| crystal | space group | case | functional | remark | result |
|---|---|---|---|---|---|
| GaSBr | - | nanosheet | PET-MAD-S 1.6 (machine-learned potential) | without LO-TO splitting | top zone-centre optical mode 377 cm⁻¹ |
| La5N4As | C2/m, No. 12 | - | PET-MAD-S 1.6 (machine-learned potential) | - | incompressibility 85 GPa |
| Zn4Se3Te | P3m1, No. 156 | - | GGA-PBEsol | - | ΘD (elastic) 255.2 K |
| Ni2GeSi | Pmc21, No. 26 | +2% biaxial strain in the (010) plane | GGA-PBEsol | - | cell parameter a 3.489 Å; unit-cell edge length b 5.505 Å; cell length c 5.283 Å; density 7.139 g cm⁻³; average nearest-neighbor distance ⟨dNN⟩ 2.305 Å; shortest Ge–neighbor distance in the first coordination shell 2.329 Å |